{"formula": "amorphous gallium zinc oxide with an atomic Ga:Zn ratio of 1:2", "case": "Ga atom (bonded to 4 O; 3.52 Å from the defect) at an O vacancy (charge +2; the missing O was bonded to 1 Ga and 3 Zn; nearest metals Zn at 2.3 Å, Zn at 2.4 Å, Zn at 2.7 Å, Ga at 3.0 Å and Ga at 3.5 Å)", "xc": "r²SCAN", "remark": "not checked against measurements; a learned potential made the glass; without the cell's charged background, about 0.2 eV higher per unit of positive charge; with the core hole its sign may differ", "initial-state ΔBE(Ga 1s) vs. the Ga mean in the defect-free film [eV]": 0.29, "initial-state ΔBE(Ga 1s) vs. the same atom without the defect [eV]": 0.05}
{"formula": "H interstitial defect near the SiO2–GaN(1-100) interface", "case": "1.3 Å into the GaN from interface 2, bonded to 1 N at charge +1, bonded to 3 Ga at charge -1, Fermi level at the VBM of GaN, against H2 molecules", "xc": "HISS", "remark": "one site in one model; not checked against measurements", "ΔH_f (q = +1) [eV]": -1.51}